Calculations on the band of the skeletal bend at La bonded to five F and three O (mixed with the antisymmetric La-O stretch of O bonded to three La; the higher in wavenumber of 2 such; one mode per cell) on fluorinated hexagonal La2O3(0001), with 15.0 F per nm² (1.2 nm² per periodic cell) with DFT-PBEsol (remark: such values missed their lab check in r2SCAN+rVV10; one of several forms of this termination) yield a harmonic wavenumber of 480 cm-1. With HSE06 on r2SCAN geometries, we obtain for SiGe (F-43m) at a substitutional In doping level of 7.3×10²⁰ cm⁻³ (Ge-site dopant fraction x = 3.12%) (atomically ordered alloy, neutral dopants on a regular lattice, r2SCAN cell of the dopant-free crystal, SOC off) (remark: not checked against measurements) an E$_{V}$ − E$_{F}$ (undoped host with the same number of holes in jellium) of 0.295 eV. Calculations on H interstitial in amorphous In-Ga-O (In:Ga = 1:2) (site mean) with r2SCAN + transition-state theory (remark: a learned potential made the glass; not checked against measurements) yield a log₁₀ Γ (Γ in s⁻¹), minimum-barrier O-to-O proton hop, charge +1, T = 100 °C of 4.3, a log₁₀ Γ (Γ in s⁻¹), minimum-barrier O-to-O proton hop, charge +1, T = 250 °C of 6.4 and a log₁₀ Γ (Γ in s⁻¹), minimum-barrier O-to-O proton hop, charge +1, T = 400 °C of 7.9. Calculations on the removal of one surface atom as H2O(g) on clean (100) surface of MgO following HBr adsorption to a coverage of 8.5 molecules/nm² (1.41 nm² slab cell) with r2SCAN+rVV10 (remark: not checked against measurements; a rebuilt layer, which a real surface needn't reach; an upper bound) yield a minimum removal energy over the sites sampled, any ligands coming from the surface of 2.41 eV.